Calculated properties

We ran HSE06 on La at the B position in cubic BAs [No. 216] (remark: not converged with the cell's size; less sure for a partly filled d or f shell) and found that its charge-state transition level (+/0) referenced to the VBM is 0.37 eV and its charge-state transition level (+/0) under the CBM is 1.46 eV.
When Si in an interstitial position in h-BN [No. 194] is calculated with G0W0 from r2SCAN + r2SCAN+rVV10 relaxation energies (remark: a lower state may be missing; a charge may not be stable; an unsure finite-size correction; the host's gap may be too narrow; not converged with the cell's size; not checked against measurements), the charge-state transition level (2-/3-) referenced to the VBM is 6.12 eV.
We ran dielectric-dependent range-separated hybrid r2SCAN on single Se adatom on a freestanding 1T-HfSe$_2$ monolayer (remark: such values missed their lab check) and found that its charge-state transition level (0/2-) referenced to the VBM is 1.75 eV, its charge-state transition level (0/2-) under the CBM is 0.30 eV and its (0/-2) charge transition level relative to the vacuum level is -4.74 eV.
We ran DD-r2SCAN on a vacancy of O next to interstitial H in InGaZnO4 [P2/m] (with its cations ordered, on the O site with 1 Ga + 3 In neighbours at a mean 2.15 Å, net spin 0 μB at charge +3 and 1 μB at charge +2, in a metastable form at charge +2) (remark: one charge is never the lowest (negative U); the pair isn't bound at some charges; an unsure charge correction) and found that its charge-state transition level (3+/2+) referenced to the VBM is 3.23 eV and its charge-state transition level (3+/2+) under the CBM is 0.86 eV.
When Mo in an interstitial position in monoclinic HfO$_2$ (spin-polarized, total moment 1 μB at charge state -3 and 0 μB at charge state -4) is calculated with DD-r2SCAN (remark: one charge is never the lowest (negative U)), the charge-state transition level (3-/4-) referenced to the VBM is 6.16 eV and the charge-state transition level (3-/4-) under the CBM is 0.42 eV.
We ran r2SCAN on N on O's site in amorphous Ga-Zn oxide (Ga:Zn = 1:2) (at an O site originally bonded to Ga at 1.89 Å, Zn at 1.96 Å, Zn at 2.01 Å, Zn at 2.02 Å) (remark: a learned potential made the glass; not checked against measurements, and a related check on crystals missed; one site in one model) and found that its charge-state transition level (+/-) referenced to the VBM is 0.95 eV.
In experiments on InSb (zincblende, F-43m), the defect level above the valence band is 0.07 eV (for Cr, acceptor). We ran DD-RSH-CAM on Cr at the In position in InSb (remark: an unsure finite-size correction; spin-orbit coupling matters here, and is left out; may be too deep; less sure for a partly filled d or f shell; this method missed its lab check) and found that its charge-state transition level (0/-) referenced to the VBM is 0.17 eV and its charge-state transition level (0/-) under the CBM is 0.26 eV.
We ran G0W0 from r2SCAN + r2SCAN+rVV10 relaxation energies on Ni in an interstitial position in molybdenite (MoS$_2$) [No. 194] (remark: a lower state may be missing; less sure for a partly filled d or f shell; not converged with the cell's size; not checked against measurements) and found that its charge-state transition level (+/0) referenced to the VBM is 0.04 eV.
We ran r2SCAN with HSE06 band edges on F at the C position in B$_4$C [No. 8] (Wyckoff 2a site, 4-fold coordinated by B, mean neighbour distance 1.56 Å) (remark: a charge may not be stable; an unsure finite-size correction; the host's gap may be too narrow) and found that its charge-state transition level (3+/+) referenced to the VBM is 0.06 eV and its charge-state transition level (3+/+) under the CBM is 3.74 eV.
We ran HSE06 + a hydrogenic model with r2SCAN's band mass on La at the Zn position in ZnO (remark: less sure for a partly filled d or f shell; the host's gap may be too narrow; this method missed its lab check) and found that its charge-state transition level (+/0) referenced to the VBM is 2.51 eV and its charge-state transition level (+/0) under the CBM is 0.03 eV.
When Zn at the Si position in alpha-Si$_3$N$_4$ (substitutional on Wyckoff letter c (multiplicity 6), nitrogen coordination number 4, mean neighbour distance 1.73 Å) is calculated with DD-RSH-CAM, the charge-state transition level (0/-) referenced to the VBM is 1.51 eV, the charge-state transition level (0/-) under the CBM is 5.74 eV, the charge-state transition level (-/2-) referenced to the VBM is 2.27 eV and the charge-state transition level (-/2-) under the CBM is 4.98 eV.
In the lab, Si (Fd-3m) shows a defect level above the valence band of 0.35 eV (for O, acceptor) and a defect level below the conduction band of 0.16 eV (for O, acceptor (-/0), off-centre substitutional site). We ran r2SCAN with HSE06 band edges on O on Si's site in diamond cubic Si [Fd-3m] (remark: a less sure level) and found that its charge-state transition level (0/-) referenced to the VBM is 0.89 eV and its charge-state transition level (0/-) under the CBM is 0.25 eV.